First-principles data

## FeLiO2 (P43212, No. 96)
r²SCAN+U results
volumetric mass density: 3.42 g/cm3
formation energy with respect to competing phases: 26 meV atom⁻¹
observed: FeLiO2 (cubic, Fm-3m): density = 4.368 g/cm³ (single crystal)

## CoLaSn (P4/nmm, No. 129)
DFT-PBE results
volumetric mass density: 7.23 g/cm3
formation energy with respect to competing phases: 82 meV atom⁻¹
E_coh: 4.60 eV/atom
Fermi-level density of states: 1.00 per eV per atom